Simulation summary

| Compound | Symmetry | Case | Functional | Remark | Result |
|---|---|---|---|---|---|
| SmIr₂B₂ | Fddd, no. 70 | - | r2SCAN | has imaginary modes | most imaginary phonon frequency -31 cm-1; highest phonon frequency 826 cm-1 |
| RbNdO₂ | R3̄m, no. 166 | temp. 600 K | r2SCAN | - | lattice thermal conductivity (a) 3.2 W/(m K); lattice thermal conductivity (b) 3.2 W/(m K); lattice thermal conductivity (c) 1.4 W/(m K) |